Calculated properties

crystal & system & theory & IAO net charge q(Fe) [e] & intrinsic atomic orbital charge on the 5-aminotetrazolate ligand [e] & average IAO charge per water ligand [e] & partial charge on the hydroxide ligand from intrinsic atomic orbital analysis [e] & most positive IAO partial charge among the hydrogen atoms [e] & Fe atomic spin density \\
\hline
[Fe(CH2N5)(OH)(H2O)4] species in an aqueous medium & octahedral, quintet, ligand bound by 1 ring N; ligand, in any protonation state: 5-aminotetrazolate & ωB97M-V/SMD//B3LYP-D4 with no outer waters & 1.38 & -0.79 & 0.04 & -0.77 & 0.428 & 3.77 \\